DFT results

Hf<sub>3</sub>TaNi<sub>2</sub> (Fmm2, orthorhombic), neutral Hf-on-Ni antisite (Hf<sub>Ni</sub>), 36-atom supercell, referenced to the pure elements by r²SCAN => formation energy 2.54 eV
HfCoNiSi<sub>3</sub> (R3m, rhombohedral), neutral native Co interstitial (Co<sub>i</sub>), 24-atom supercell, referenced to the pure elements by r²SCAN => formation energy -0.65 eV
V<sub>3</sub>O<sub>7</sub> (Pmmn, orthorhombic), neutral O vacancy (Vac<sub>O</sub>) (site 2 of 3), 40-atom cell, V-rich growth conditions by BEEF-vdW (remark: doubtful: it includes the strain energy of another functional's geometry) => formation energy -0.84 eV
Lu<sub>5</sub>Rh<sub>3</sub> (P6<sub>3</sub>/mcm, hexagonal), neutral Lu vacancy (V<sub>Lu</sub>) (8-fold site), 32-atom cell, Rh-rich growth conditions by r²SCAN => formation energy 0.40 eV
HfTaSe (P4/nmm, tetragonal), neutral Hf vacancy (V<sub>Hf</sub>), 24-atom supercell, referenced to the pure elements by rVV10 => formation energy 2.43 eV
YMnRuC<sub>2</sub> (I-4m2, tetragonal), neutral Y vacancy (V<sub>Y</sub>), 25-atom supercell, referenced to the pure elements by PET-OMat-S (machine-learned potential) => formation energy 2.85 eV
TaPd<sub>5</sub>Al (P4/mmm, tetragonal), neutral Pd vacancy (V<sub>Pd</sub>) (12-fold site), 28-atom supercell, referenced to the pure elements by GGA-PBEsol => formation energy 2.34 eV
AlB2-type VB2 (P6/mmm), neutral C interstitial, 24-atom cell, B-rich by GGA-PBEsol => formation energy 5.85 eV
Mg3Cd3Se4Te2 (P1), neutral Te vacancy (next to 2 Cd and 2 Mg), 24-atom cell, from the pure elements by vdW-DF2 (remark: doubtful: it includes the strain energy of another functional's geometry) => formation energy 1.85 eV
NiCu<sub>5</sub>Al<sub>4</sub> (Cm, monoclinic), neutral Al vacancy (V<sub>Al</sub>) (next to 2 Al, 8 Cu and 1 Ni), 30-atom supercell, referenced to the pure elements by DFT-LDA (remark: doubtful: it includes the strain energy of another functional's geometry) => formation energy 2.42 eV
Zr<sub>2</sub>TiSe<sub>6</sub> (P-3m1, trigonal), neutral H interstitial (H<sub>i</sub>), 36-atom supercell, referenced to the pure elements by MS1 (remark: doubtful: it includes the strain energy of another functional's geometry) => formation energy 2.61 eV
ZrSn<sub>4</sub>S<sub>2</sub>Se<sub>8</sub> (P3m1, trigonal), neutral Se vacancy (V<sub>Se</sub>) (site 5 of 8), 45-atom supercell, referenced to the pure elements by rVV10 => formation energy 0.90 eV
CsRbPdS<sub>2</sub> (Imm2, orthorhombic), neutral Pd vacancy (V<sub>Pd</sub>), 35-atom supercell, referenced to the pure elements by r²SCAN => formation energy 2.80 eV
K2SrSnBr6 (R3), neutral Br vacancy (site 1 of 2), 30-atom cell, from the pure elements by r²SCAN+D3(BJ) (remark: doubtful: it includes the strain energy of another functional's geometry) => formation energy 3.64 eV
Pt<sub>2</sub>Ni<sub>3</sub>Sn<sub>4</sub> (P3m1, trigonal), neutral Sn-on-Pt antisite (Sn<sub>Pt</sub>) (8-fold site), 36-atom supercell, referenced to the pure elements by HSE (remark: doubtful: it includes the strain energy of another functional's geometry) => formation energy 1.83 eV
SnPtS<sub>4</sub> (P-3m1, trigonal), neutral native Sn interstitial (Sn<sub>i</sub>), 36-atom supercell, referenced to the pure elements by DFT-LDA (remark: doubtful: it includes the strain energy of another functional's geometry) => formation energy 0.05 eV